Simulation summary

4-atom Bi cluster on the Mo(110) surface, lowest-energy non-flat-lying structure by r²SCAN+rVV10 -> shortest intracluster Bi–Bi distance 2.76 angstrom, shortest distance to a surface Mo atom 2.74 angstrom, sum of the Bader charges of the cluster atoms -0.43 e, cluster net spin magnetic moment from Hirshfeld analysis 0.1 μ_B, E_adh (vs. isolated cluster at its as-adsorbed geometry, positive if bound) 5.84 eV
Bi_5 on Si(100)-(2×1) fully terminated by H at one H per dimer atom, energetically preferred flat adsorption geometry by r²SCAN+rVV10 (remark: the flat form isn't level) -> shortest intracluster Bi–Bi distance 2.85 angstrom, shortest distance to a surface H atom 3.02 angstrom, sum of the Bader charges of the cluster atoms 0.11 e, cluster net spin magnetic moment from Hirshfeld analysis 1.0 μ_B, E_adh (vs. isolated cluster at its as-adsorbed geometry, positive if bound) 0.62 eV
a 5-atom Bi cluster on graphene, lowest flat-lying form by r²SCAN+rVV10 (remark: the program warned about an electronic state) -> shortest intracluster Bi–Bi distance 2.82 angstrom, shortest distance to a surface C atom 3.67 angstrom, sum of the Bader charges of the cluster atoms 0.09 e, cluster net spin magnetic moment from Hirshfeld analysis 1.0 μ_B, E_adh (vs. isolated cluster at its as-adsorbed geometry, positive if bound) 0.85 eV
a 4-atom Bi cluster on monolayer MoS2, lowest heaped or upright form by r²SCAN+rVV10 -> shortest intracluster Bi–Bi distance 2.98 angstrom, shortest distance to a surface S atom 3.73 angstrom, sum of the Bader charges of the cluster atoms 0.22 e, cluster net spin magnetic moment from Hirshfeld analysis 0.0 μ_B, E_adh (vs. isolated cluster at its as-adsorbed geometry, positive if bound) 0.73 eV
4-atom Bi cluster on the W(110) surface, energetically preferred flat adsorption geometry by r²SCAN+rVV10 -> shortest intracluster Bi–Bi distance 3.24 angstrom, shortest distance to a surface W atom 2.76 angstrom, sum of the Bader charges of the cluster atoms -0.48 e, cluster net spin magnetic moment from Hirshfeld analysis 0.0 μ_B, E_adh (vs. isolated cluster at its as-adsorbed geometry, positive if bound) 13.16 eV
a 4-atom Bi cluster on monolayer WSe2, lowest flat-lying form by r²SCAN+rVV10 -> shortest intracluster Bi–Bi distance 2.94 angstrom, shortest distance to a surface Se atom 3.74 angstrom, sum of the Bader charges of the cluster atoms 0.16 e, cluster net spin magnetic moment from Hirshfeld analysis 0.0 μ_B, E_adh (vs. isolated cluster at its as-adsorbed geometry, positive if bound) 0.82 eV
Bi_6 cluster on the clean m-HfO2(-111) surface, energetically preferred flat adsorption geometry by r²SCAN+rVV10 (remark: the flat form isn't level) -> shortest intracluster Bi–Bi distance 2.85 angstrom, shortest distance to a surface O atom 2.18 angstrom, sum of the Bader charges of the cluster atoms 0.35 e, cluster net spin magnetic moment from Hirshfeld analysis 0.0 μ_B, E_adh (vs. isolated cluster at its as-adsorbed geometry, positive if bound) 3.32 eV